We ran DFT-HSE06 on oxygen interstitial near the heterointerface of an amorphous HfO2 film on amorphous InGaZnO4 (0.7 Å into the amorphous InGaZnO4 from interface 1, bonded to 1 In + 1 O at charge +1, bonded to 1 Ga + 1 In + 1 Zn at charge -2) (remark: one site in one model; this method missed its lab check) and found that its isotropic O-17 hyperfine coupling of the atom with the most spin (charge state +1) is -45.2 MHz.